DFT results

Compound & Symmetry & System & Theory & Remark & Result \\
\hline
dissociative electron capture by gaseous RuBr4 to give RuBr3⁻ and atomic bromine & - & - & ωB97M-V//ωB97X-D3(BJ) & not checked against measurements & thermochemical threshold at 0 K -2.07 eV \\
a-SiO2 with a surface OH coverage of 4.1 per nm² & - & diethyl disulfide adsorbed, 1.45 nm² cell & transition-state theory on HSE06-D3(BJ)//r²SCAN+rVV10 & not checked against measurements; one patch of a glass that a learned potential made; the slab has a lower form & kB T² d ln k_des/dT for molecular desorption at 250 °C 1.08 eV; 150 °C rate constant for desorption as the intact molecule, as log10(k/s⁻¹) 4.1; 250 °C rate constant for desorption as the intact molecule, as log10(k/s⁻¹) 6.6; 350 °C rate constant for desorption as the intact molecule, as log10(k/s⁻¹) 8.2; 450 °C rate constant for desorption as the intact molecule, as log10(k/s⁻¹) 9.4 \\
Al3Sc (scandium trialuminide) & No. 221 & isolated [110] nanowire with a diameter of 0.55 nm, made, 8 atoms per repeat, as Al6Sc2 & r2SCAN & another spin state competes & g(EF), electronic density of states per atom at the Fermi level 0.722 states/(eV atom) \\
H_i defect in amorphous In-Zn oxide, cation ratio In:Zn = 5:1 & - & 174-atom sample no. 3, Fermi level at the conduction band minimum, against ½H2 & r2SCAN & a learned potential made the glass; the activation energy is too high, to judge by measurements; corrected for the glass's own relaxation & formation energy of the most stable site plus percolation barrier for migration, charge +1 -0.65 eV \\
amorphous indium-zinc oxide (1:3 In:Zn) & - & O atom (neighbours Zn at 1.90 Å (which has 4 O), Zn at 2.04 Å (4 O), In at 2.14 Å (5 O), In at 2.19 Å (6 O)), defect-free, quenched sample 2, 1 eV broadening, energy scale calibrated to ZnO's measured peak & r²SCAN with half a core hole & not checked against measurements; a learned potential made the glass & O K-edge absorption cross section at the 1st of 3 peaks 0.89 Mb; oxygen K-edge photoabsorption cross section at peak 2 of 3 1.21 Mb; O K-edge absorption cross section at the 3rd of 3 peaks 0.46 Mb \\
HCN on CH-precovered Ru(0001) (9.8 CH/nm²) & - & 1.02 nm² cell & rev-vdW-DF2 & this method missed its lab check on clean surfaces & Ead (negative = bound) -1.41 eV; shift in adsorption energy vs. the clean surface (positive if weaker) 0.64 eV \\
Zn2SnO4 (zinc orthostannate) & No. 91 & point defect Pb_{Zn}, on the 4c site with 4 O neighbours at a mean 1.99 Å & DD-RSH-CAM & spin-orbit coupling matters here, and is left out; the host's gap may be too wide & ε(+2/+1) − Ev 2.67 eV; Ec − ε(+2/+1) 2.11 eV; ε(+1/0) − Ev 2.95 eV; donor ionization energy (+1/0) 1.83 eV \\
gas-phase protolysis SiH3N(CH3)2 + CH3OH → SiH2(N(CH3)2)(OCH3) + H2 & - & - & ωB97X-D3(BJ) & - & Si–O internuclear separation for the new bond in the first-listed product 1.65 angstrom; Mayer bond order of the new Si-O bond in the first product 1.14; q_Si (Hirshfeld, product 1) 0.41 e; new H-H bond length (product 2) 0.76 angstrom; Mayer bond order of the new H-H bond in the second product 1.00 \\
SiO2 on the polar faces of 4H-SiC & - & C atom (bonded to 1 H at 1.08 Å and 3 Si at 1.86 to 1.87 Å; bonded to the added H; 0.8 Å into the 4H-SiC from the interface at the C face (000-1) of 4H-SiC) at interstitial H (charge 0; spin moment 1 μB; 0.3 Å into the amorphous SiO2 from the interface at the C face (000-1) of 4H-SiC) in a stack & HSE06 ΔSCF & atoms' shifts narrowly missed their lab check; one small model of the interface; the mean of any spin-split line & C 1s BE shift (reference: mean peak position inside defect-free 4H-SiC) 0.02 eV \\
VAl3 (vanadium trialuminide) & No. 139 & (112) surface plane, axes: 3.8 × 3.8 × 8.3 Å & optB88-vdW//rev-vdW-DF2 & not checked against measurements & surface energy σ 1.58 J/m^2 \\
the intermediate in the aqueous oxidation of the Si-Si bond of SiF-Si under the dimer of a nine-atom cage cut from Si(100) and capped with H (a cluster model of silicon) by peracetic acid & - & 3 further explicit waters, etchant at 1 mol/L, multistep oxidation; at this point: adduct & B3LYP-D4/C-PCM & - & Si–Si(leaving group) distance 2.368 angstrom; d(Si–O) of the new bond 1.998 angstrom; bond angle between the newly attached and departing groups 91 deg \\
bare (010) surface of NiSi (space group Pnma, b < a and b < c) & - & C atom (in CF2; bonded to 2 F, and to 2 Si of the surface) of reacted CF3 (split into CF2 (on Si) and F (on Si)), coverage 0.89 per nm² & PBEsol ΔSCF on r²SCAN+rVV10 geometries & not checked against measurements; the thin slab distorts; the surface is metastable, as it has a lower form; other products may be lower & XPS chemical shift of C 1s vs. C bonded to 4 H in CH4(g) (adsorbate-free surface work function added) 0.90 eV \\